Crystal & Space group & System & Method & Remark & Result \\
\hline
gas-phase oxidative addition Rh(C$_{2}$H$_{4}$)(acac) + HBr → RhH(C$_{2}$H$_{4}$)(acac)Br & - & acac: acetylacetonate & ωB97M-V//ωB97X-D3(BJ) & this method missed its lab check on transition metals' reaction enthalpies & heat of reaction ΔH at 298 K -133.0 kJ mol⁻¹; molar Gibbs energy change on reaction at 100 °C and a pressure of 1 bar -77.2 kJ mol⁻¹; molar Gibbs energy change on reaction at 200 °C and a pressure of 1 bar -62.0 kJ mol⁻¹; molar Gibbs energy change on reaction at 300 °C and a pressure of 1 bar -46.8 kJ mol⁻¹; molar Gibbs energy change on reaction at 400 °C and a pressure of 1 bar -31.8 kJ mol⁻¹ \\
F_O defect in a-Ga-Zn-O (Ga/Zn = 1/1) & - & at an O site originally bonded to Ga at 1.84 Å, Ga at 1.89 Å, Zn at 1.91 Å, Fermi level at the conduction band minimum, against ½F2 and ½O2 & DFT-r2SCAN & a learned potential made the glass; not checked against measurements; one site in one model; includes a lasting rearrangement of the glass & energy of formation for charge state +1 -0.37 eV \\
amorphous HfO$_{2}$ with 6.7 OH per nm², then with OH replaced by Br at 0.8 per nm² & - & recoil ejection of Br from the surface, kick along the outward normal to the Br atom, which has 1 Br-Hf bond to the surface and is outermost, 1.19 nm² cell at 0 K & RPBE on r²SCAN geometries & not checked against measurements; a learned potential made the glass & frozen-geometry removal energy E$_{rem}$ of neutral Br 4.76 eV \\
the aqueous oxidation of the Ge-Ge bond of Ge(GeH3)3-GeH3 (a cluster model of germanium) by H2O2 & - & 3 further explicit waters, etchant at 1 mol/L, one-step oxidation & ωB97M-V/C-PCM//B3LYP-D4 & this method missed its lab check & ΔG‡ (separated-reactant reference), 2 Ge-O bonds form while Ge-Ge and O-O break, 25 °C 179.6 kJ mol⁻¹ \\
amorphous In-Zn oxide (In:Zn = 5:1) & - & O atom (neighbours In at 2.14 Å (which has 6 O), In at 2.14 Å (5 O), Zn at 2.15 Å (5 O), In at 2.25 Å (6 O)), defect-free, quenched sample 6, 1 eV broadening, energy scale calibrated to ZnO's measured peak & r²SCAN with a full core hole & such values missed their lab check; a learned potential made the glass & X-ray absorption onset E$_{onset}$ at the O K edge (0.25 Mb criterion) 531.48 eV; centre of gravity of the oxygen K-edge X-ray absorption spectrum over 528–548 eV 538.28 eV; photon energy of the 1st of 3 absorption maxima at the oxygen K edge 533.2 eV; photon energy of O K-edge absorption peak 2 of 3 539.2 eV; energy position of peak 3 of 3 in the O K-edge absorption spectrum 546.5 eV \\
reaction MoCp(CO)2(NO)(g) + 21/4 O2(g) → Mo(s) + 4 CO2(g) + 3 CO(g) + 1/2 N2(g) + 5/2 H2O(g) & - & - & ωB97M-V with measured sublimation enthalpies & this method missed its lab check & 298 K reaction enthalpy -23.95 eV \\
diamond cubic Si & Fd-3m & Zn on Si's site next to interstitial Ni, charge -1, spin 1/2, about Cs symmetry, nucleus: Si with 4 Si at 2.36 Å, 8.01 Å from the atom with the most spin, mean of 2 alike & PBEsol on HSE06 geometries & - & local spin population from Voronoi analysis 0.013 electrons \\
cobalt monosilicide & P2$_{1}$3, #198 & isolated 0.66 nm thick (100) slab, 12 atomic layers, both faces Co/Si-terminated and cut 0.87 Å above the next Co/Si layer, with 5.2 Cl atoms/nm² adsorbed in an ordered layer on the top face, 300 K, current along the more conductive in-plane <100> axis & PBEsol on rescaled r²SCAN geometries & not checked against measurements; a lower magnetic state may have been missed; functionals differ widely on its moments & Sharvin conductance per width G$_{Sh}$/W at a Fermi-level offset of -0.2 eV 2.37 G₀/nm; Sharvin conductance per width G$_{Sh}$/W at a Fermi-level offset of -0.1 eV 1.97 G₀/nm; Sharvin conductance per width G$_{Sh}$/W at a Fermi-level offset of +0.1 eV 4.14 G₀/nm; Sharvin conductance per width G$_{Sh}$/W at a Fermi-level offset of +0.2 eV 3.26 G₀/nm \\
initially bare α-quartz SiO2(0001), closed by siloxane bridges, after replacing 2.8 O per nm² by S & - & 1.44 nm² cell & r²SCAN+rVV10 & - & mean net atomic charge (Bader) of added S with 2 Si neighbours -1.41 e; average S–Si distance for added S with 2 bonded Si neighbours 2.131 Å \\
a free-standing (110) film of 4 cation layers cut from rutile (P42/mnm) GeO2 & - & 2×1 cell, with 1 × (O replaced by 2 Cl) on each face per 36 Å² cell & r²SCAN+rVV10 & not checked against measurements & average net cation charge from Bader analysis in cation layer 1 from the surface, mean of both surfaces 2.48 e; average net cation charge from Bader analysis in cation layer 2 from the surface, mean of both surfaces 2.59 e \\
amorphous InGaZnO4 (cooled at 3 K/ps) & - & O atom (bonded to 2 In, 1 Ga and 1 Zn; 2.91 Å from the defect) at an O vacancy with one H 2.2 Å away (charge -1; as H on metal; the missing O was bonded to 2 Ga and 1 Zn; the metals nearest to the vacant site are Ga at 1.6 Å, Ga at 1.6 Å, Zn at 2.1 Å, Ga at 3.2 Å and Zn at 3.4 Å) & DFT-r2SCAN & not checked against measurements; a learned potential made the glass; metals trap two of the electrons, and in HSE06 such forms are almost never as stable as charge +1; without the cell's charged background, about 0.2 eV higher per unit of positive charge; with the core hole its sign may differ & initial-state O 1s core-level shift (CLS) from the mean O binding energy in the defect-free film 0.32 eV; initial-state chemical shift of the O 1s XPS binding energy from the same atom's defect-free value -0.16 eV \\
Ge(100)-(2×1), with one H on each dimer atom & - & N atom (in C4H13N2Si; bonded to 2 C and Si; one of 2 alike) of the adsorbed product of the step Ge-H* + SiH(NMe2)3 → Ge-SiH(NMe2)2* + HNMe2, coverage 0.78 per nm² & r²SCAN ΔSCF on r²SCAN+rVV10 geometries & its lab check passed, but had no case like this; the product may have lower forms & BE(N 1s) relative to E$_{vac}$ of the surface prior to adsorption (single-line experimental calibration) 402.88 eV \\
reaction SiH3N(CH3)2* → N(CH3)2* + SiH3* on Ru/Si-terminated CsCl-type RuSi(110) precovered with 2.1 tmm per nm² & - & 0.97 nm² cell, tmm: trimethylenemethane & harmonic transition-state theory on RPBE//rev-vdW-DF2 & the layer rearranges into a higher form than its reference, and a lower one may exist; only an estimate, as no saddle converged; may be too fast, as any rise to the separated fragments isn't counted & decadic logarithm of the reactive sticking coefficient at 300 °C in the absence of blocking by the layer -18.7 \\
hexagonal lanthanum sesquioxide & P-3m1, #164 & defect pair of lanthanum-site zirconium and oxygen-site fluorine (Zr$_{La}$–F$_{O}$), charge -1, spin 1/2, on the O site with 6 La at a mean 2.73 Å, about C1 symmetry, nucleus: La with 7 O at 2.31 to 2.74 Å, 3.85 Å from the atom with the most spin & DFT-HSE06 & the cell is far too small for this state & local spin population from Voronoi analysis 0.004 electrons; integrated d spin density inside the atomic PAW sphere 0.002 electrons; f-electron spin density integrated over the atomic PAW sphere 0.002 electrons \\
amorphous In-Ga-Zn oxide (In:Ga:Zn = 3:2:1) & - & O atom (bonded to 3 In at 2.00 to 2.07 Å), defect-free, quenched sample 5 & LAK on r²SCAN geometries & such values missed their lab check; a learned potential made the glass & ¹⁷O C_Q 5.64 MHz \\
2H-aluminium nitride & - & aluminum-site cobalt (Co$_{Al}$), charge -2, spin 1, about C1 symmetry, nucleus: Al with 4 N at 1.88 to 1.89 Å, 5.02 Å from the atom with the most spin & r²SCAN on HSE06 geometries & - & ²⁷Al quadrupolar coupling constant -0.33 MHz; local spin population from Voronoi analysis 0.002 electrons \\